Relaxed structures from a DFT study of the reaction Si2H6* → 2 SiH3* on Ni/Si-terminated NiSi(111) precovered with 1.9 (EtCp) per nm²

They can include metastable forms and reference structures, such as a clean host or a free molecule. Learned potentials proposed many of the starting structures, and made any amorphous part.

A slab (C21H27Ni56Si64), relaxed in rev-vdW-DF2 with the first 68 atoms held:
168
Lattice="12.7812 0 0 -2.3901 12.0786 0 0 0 27.5" pbc="T T F"
Si 12.391 1.375 6
Si 5.402 4.395 6
Si 11.195 7.415 6
Si 4.207 10.434 6
Ni 7.761 0.351 6.214
Ni 0.773 3.371 6.214
Ni 6.566 6.391 6.214
Ni -0.422 9.41 6.214
Si 2.795 2.331 6.349
Si 8.588 5.351 6.349
Si 1.6 8.37 6.349
Si 7.393 11.39 6.349
Si 8.068 2.721 6.425
Si 1.08 5.741 6.425
Si 6.873 8.76 6.425
Si -0.115 11.78 6.425
Ni 10.09 1.681 6.56
Ni 3.102 4.701 6.56
Ni 8.895 7.721 6.56
Ni 1.907 10.74 6.56
Si 5.46 0.657 6.774
Si 11.253 3.677 6.774
Si 4.265 6.697 6.774
Si 10.058 9.716 6.774
Ni 4.741 2.824 7.511
Ni 10.534 5.844 7.511
Ni 3.546 8.863 7.511
Ni 9.339 11.883 7.511
Ni 1.213 1.257 7.78
Ni 7.007 4.277 7.78
Ni 0.018 7.296 7.78
Ni 5.811 10.316 7.78
Si 7.483 0.404 8.517
Si 0.494 3.424 8.517
Si 6.288 6.443 8.517
Si -0.701 9.463 8.517
Ni 8.646 2.4 8.731
Ni 1.658 5.42 8.731
Ni 7.451 8.439 8.731
Ni 0.463 11.459 8.731
Si 10.668 1.36 8.866
Si 3.16 1.75 8.942
Si 3.68 4.379 8.866
Si 8.953 4.77 8.942
Si 9.473 7.399 8.866
Si 1.965 7.789 8.942
Si 2.485 10.419 8.866
Si 7.758 10.809 8.942
Ni 5.182 0.71 9.077
Ni 10.975 3.73 9.077
Ni 3.987 6.749 9.077
Ni 9.78 9.769 9.077
Si 6.345 2.706 9.291
Si -0.643 5.725 9.291
Si 5.15 8.745 9.291
Si -1.838 11.765 9.291
Ni -0.167 1.853 10.028
Ni 5.627 4.873 10.028
Ni -1.362 7.892 10.028
Ni 4.432 10.912 10.028
Ni 9.087 0.286 10.296
Ni 2.099 3.305 10.296
Ni 7.892 6.325 10.296
Ni 0.903 9.345 10.296
Si 8.368 2.453 11.033
Si 1.38 5.472 11.033
Si 7.173 8.492 11.033
Si 0.185 11.512 11.033
Ni 3.734 1.426 11.236
Ni 8.342 10.503 11.244
Ni 9.539 4.466 11.273
Ni 2.54 7.494 11.264
Si 5.738 0.366 11.411
Si 11.549 3.375 11.417
Si 4.524 6.397 11.42
Si 9.832 6.837 11.414
Si 10.347 9.448 11.406
Si 2.861 9.825 11.438
Si 11.046 0.76 11.506
Si 4.043 3.771 11.471
Ni 6.081 2.715 11.566
Ni -0.938 5.742 11.553
Ni 4.886 8.758 11.571
Ni -2.095 11.797 11.603
Si 7.254 4.73 11.726
Si 6.077 10.77 11.728
Si 1.447 1.738 11.777
Si 0.267 7.736 11.8
Ni 0.706 3.903 12.539
Ni 7.641 0.879 12.596
Ni 6.423 6.921 12.599
Ni -0.529 9.924 12.612
Ni 9.948 2.344 12.831
Ni 2.95 5.307 12.848
Ni 8.723 8.375 12.802
Ni 1.75 11.366 12.8
Si 3.412 1.314 13.642
Si 9.134 4.375 13.65
Ni 10.27 6.418 13.607
Ni 3.4 9.411 13.646
Si 8.02 10.454 13.645
Ni 11.605 0.426 13.742
Ni 4.617 3.358 13.679
Si 2.226 7.381 13.66
Ni 6.849 4.691 13.871
Si -0.565 5.326 13.914
Ni 5.683 10.739 13.865
Ni 1.081 1.728 13.96
Si 6.775 2.486 14.025
Si 11.887 2.821 14.033
Ni -0.114 7.581 13.991
Si 5.552 8.536 14.024
Si 10.651 8.711 13.954
Si 3.641 11.721 14.036
Si 4.828 5.69 14.053
Si -1.363 11.585 14.072
Si 9.33 0.633 14.22
Si 2.398 3.541 14.228
Si 8.073 6.696 14.227
Si 1.169 9.66 14.207
C 7.134 1.64 15.738
C 5.898 7.698 15.748
C -1.025 10.633 15.748
C 6.204 0.399 15.837
C 10.837 9.378 15.762
C 4.997 6.439 15.852
C 0.414 10.068 15.943
C 8.569 1.077 15.955
C 7.341 7.159 15.968
H 5.22 0.628 16.275
H 4.004 6.642 16.282
H 9.872 9.546 16.266
C -1.087 8.297 16.37
H 9.227 1.789 16.478
H 6.897 2.364 16.538
H 7.992 7.891 16.475
H 5.647 8.424 16.543
C 0.208 8.693 16.528
H 7.629 10.568 16.468
H 1.067 10.724 16.541
H 9.024 4.893 16.602
C 5.841 5.47 16.627
H 0.874 5.924 16.593
H 2.236 8.066 16.562
H -1.277 11.314 16.581
C 4.646 11.486 16.597
C 7.133 5.867 16.72
H 11.295 7.33 16.678
C 5.949 11.853 16.684
H 5.452 4.525 17.015
H 4.243 10.544 16.981
C 1.331 7.964 17.194
C 7.067 11.061 17.291
C 8.263 5.137 17.373
H 10.974 0.544 17.472
C 1.073 6.496 17.514
H 7.899 4.176 17.772
H 6.644 10.248 17.904
H 1.944 6.045 18.011
H 9.349 6.892 18.109
H 1.577 8.521 18.12
C 8.06 11.893 18.109
H 0.206 6.375 18.182
C 8.943 5.943 18.489
H 8.822 11.245 18.565
H 9.942 0.365 18.916
H 9.776 5.374 18.927
H 8.23 6.181 19.292
